First-principles data

Task: estimate the r2SCAN+rVV10 result for amorphous Si19.8Al16.2O64 (remark: a learned potential made the glass).
Answer: 300 K min. thermal conductivity (Cahill-Pohl) 1.2 W/mK, high-temperature minimum thermal conductivity (Cahill model) 1.4 W/mK, longitudinal elastic wave speed 6.43 km/s and transverse acoustic velocity 3.68 km/s

Task: estimate the r2SCAN+rVV10 result for amorphous germanium-antimony-tellurium (6 at.% Ge, 40 at.% Sb and 54 at.% Te) (remark: a learned potential made the glass; its conductivities tend to be high).
Answer: 300 K min. thermal conductivity (Cahill-Pohl) 0.23 W/mK, high-temperature minimum thermal conductivity (Cahill model) 0.23 W/mK, longitudinal elastic wave speed 2.15 km/s and transverse acoustic velocity 1.15 km/s

Task: estimate the r2SCAN+rVV10 result for amorphous Ti30.6Mg4.2O65.3 (remark: a learned potential made the glass).
Answer: 300 K min. thermal conductivity (Cahill-Pohl) 1.2 W/mK, high-temperature minimum thermal conductivity (Cahill model) 1.5 W/mK, longitudinal elastic wave speed 6.56 km/s and transverse acoustic velocity 3.42 km/s

Q: What does r2SCAN+rVV10 give for amorphous Zn25.5Ga10.9W5.4O58.2 (remark: a learned potential made the glass)?
A: The 300 K min. thermal conductivity (Cahill-Pohl) is 0.85 W/mK, the high-temperature minimum thermal conductivity (Cahill model) is 0.93 W/mK, the longitudinal elastic wave speed is 4.39 km/s and the transverse acoustic velocity is 2.31 km/s.

Q: What does r2SCAN+rVV10 give for amorphous germanium-antimony-tellurium (36 at.% Ge, 32 at.% Sb and 32 at.% Te) (remark: a learned potential made the glass; its conductivities tend to be high)?
A: The 300 K min. thermal conductivity (Cahill-Pohl) is 0.32 W/mK, the high-temperature minimum thermal conductivity (Cahill model) is 0.32 W/mK, the longitudinal elastic wave speed is 2.70 km/s and the transverse acoustic velocity is 1.52 km/s.

Task: estimate the r2SCAN+rVV10 result for amorphous Si30.3La5.7Zr1.9O40.4N21.7 (remark: a learned potential made the glass).
Answer: 300 K min. thermal conductivity (Cahill-Pohl) 1.2 W/mK, high-temperature minimum thermal conductivity (Cahill model) 1.4 W/mK, longitudinal elastic wave speed 6.52 km/s and transverse acoustic velocity 3.67 km/s

Task: estimate the r2SCAN+rVV10 result for amorphous HfO2–Al2O3–ZrO2 (66.7 mol% HfO2, 11.1 mol% Al2O3, 22.2 mol% ZrO2) (remark: a learned potential made the glass).
Answer: 300 K min. thermal conductivity (Cahill-Pohl) 1.0 W/mK, high-temperature minimum thermal conductivity (Cahill model) 1.2 W/mK, longitudinal elastic wave speed 5.35 km/s and transverse acoustic velocity 2.73 km/s

Q: What does r2SCAN+rVV10 give for amorphous Sn20.9In8.1Zn4Ga3.7O63.4 (remark: a learned potential made the glass)?
A: The 300 K min. thermal conductivity (Cahill-Pohl) is 0.98 W/mK, the high-temperature minimum thermal conductivity (Cahill model) is 1.1 W/mK, the longitudinal elastic wave speed is 5.27 km/s and the transverse acoustic velocity is 2.72 km/s.